{"formula": "NbW2Se2S3Cl", "sg": "Pm", "case": "anion: Cl", "xc": "HSE06+D3", "energy of hydrolysis to HCl [eV per H₂O]": -0.28}